First-principles data

Formula; Case; Method; Remark; Energy of the heaped or upright form less the flat-lying form [eV]
Sb_4/Gr; unreacted with the surface; r2SCAN+rVV10; this method missed its lab check; -1.68